Calculated properties

AgAl3 (P2/c), (110) surface, 14.3 Å film / r2SCAN meta-GGA / γ_surf: 1.0 J/m²
GaInNSb(11-20) slab (#156), 7.7 Å thick film / PET-OMat-S (machine-learned potential) / γ_surf: 0.1 J/m²